DFT results

Si: the Si(001) surface with 2 Cl and 1 Si added, structure ee4ff9 by r²SCAN -> energy change from the start -0.62 eV